Computed values

## bare Ag(111), surface Ag atom (bonded to H and 9 Ag, and to N of the adsorbate; 0.1 Å above the adsorbate-free surface's top heavy atom) beside the adsorbed product of the step N2H4 → NHNH2* + H* (N2H4 dissociates at a bond to H), coverage 0.87 per nm²
PBEsol ΔSCF on r²SCAN+rVV10 geometries results
remark: the product may have lower forms
Ag 3d5/2 binding energy (referenced to the Fermi level, calibrated to one measured line): 368.09 eV
Ag 3d5/2 core-level shift with respect to the substrate line: -0.23 eV